Compound & Space group & Functional & Remark & Result \\
\hline
tetragonal SrAlSi & I4$_{1}$md, tetragonal & DFT-LDA & - & near-Fermi-level density of states (DOS, window half-width ≈ 0.2 eV) 0.432 states/eV per atom \\
orthorhombic CuAg & Pmmn, orthorhombic & r²SCAN-L & - & near-Fermi-level density of states (DOS, window half-width ≈ 0.2 eV) 0.319 states/eV per atom; Fermi velocity averaged over the Fermi surface 10.37 10⁵ m/s \\
rhombohedral In$_{2}$GeS & R-3m, rhombohedral & r²SCAN & - & near-Fermi-level density of states (DOS, window half-width ≈ 0.2 eV) 0.387 states/eV per atom; Fermi velocity averaged over the Fermi surface 8.181 10⁵ m/s \\
tetragonal MnFe$_{2}$Pt & I4/mmm, tetragonal & PBEsol+SOC & not the ground state & near-Fermi-level density of states (DOS, window half-width ≈ 0.2 eV) 0.941 states/eV per atom; largest single-site spin moment (m$_{max}$) 3.083 μB; max. abs. orbital moment on a single atom 0.075 μB \\